When substitutional yttrium on the silicon site in 4H-silicon carbide (lowest-energy configuration for each charge state) is calculated with r2SCAN meta-GGA (remark: not checked against measurements), the algebraically smallest eigenvalue of P$_{ij}$, the elastic dipole tensor, in the -1 charge state with E$_{F}$ at the valence-band edge (positive if the crystal expands) is 19.6 eV, the P$_{2}$ (principal elastic dipole components ordered P$_{1}$ ≤ P$_{2}$ ≤ P$_{3}$, positive = expansive), q = -1, E$_{F}$ = E$_{VBM}$ is 22.0 eV and the highest principal component of the elastic dipole tensor, P$_{max}$ (charge state -1, Fermi level at the valence band maximum, positive for expansion of the host) is 22.0 eV.
We ran ωB97M-V//r2SCAN+rVV10 on HfCl4 adsorbed on a full inhibitor layer of ethanol (bound by EtOH + OH* → C2H5O* + H2O; 5.9 per nm²), less one molecule per cell, on a-HfO$_{2}$ (6.7 OH/nm²) (1.19 nm² periodic slab model) (remark: not checked against measurements; it binds more strongly between the inhibitors; one patch of a glass that a learned potential made) and found that its energy change on adsorption of the intact molecule (negative if bound) is -0.67 eV.